DFT results

Q: What does PET-MAD-S 1.6 (machine-learned potential) give for SnCd₄Se₂Te₃ (space group No. 160)?
A: The energy of formation is -0.5 eV/atom.

Task: estimate the BLYP result for TiNbRu₃Al₃ (space group No. 25) (remark: doubtful: it includes the strain energy of another functional's geometry).
Answer: energy of formation -0.4 eV/atom

Q: What does DFT (PBEsol) give for Au₂CdPbS₃Te (space group No. 8)?
A: The Poisson's ratio (Hill average) is 0.430, the longitudinal speed of sound in a polycrystal is 3.092 km/s, the transverse speed of sound in a polycrystal is 1.080 km/s and the elastic Debye temperature is 122.7 K.

Q: What does DFT-LDA give for CO (space group No. 225)?
A: The volume is 7 Å³/atom.

Q: What does r2SCAN meta-GGA give for CsRb3Cu2Sn2 (space group Pm) (-0.5% biaxial strain in the (010) plane)?
A: The density of states within about 0.2 eV of the Fermi level is 0.670 states/eV per atom, the energy relative to the unstrained cell is 0.224 meV/atom and the mean in-plane stress, positive in tension is -0.143 GPa.

Task: estimate the AM05 result for PbCoS₂ (space group No. 129) (NSP calculation) (remark: doubtful: it includes the strain energy of another functional's geometry).
Answer: energy relative to the ferromagnetic start -0.19 meV per Co atom

Q: What does DFT (PBEsol) give for TaCu (space group P4/nmm)?
A: The bulk modulus is 189 GPa.

Task: estimate the PBEsol+SOC result for MoCu₃Co₂ (space group No. 187).
Answer: density of states within about 0.2 eV of the Fermi level 1.038 states/eV per atom, largest spin moment on one atom 1.643 μB and largest orbital moment on one atom, in size 0.077 μB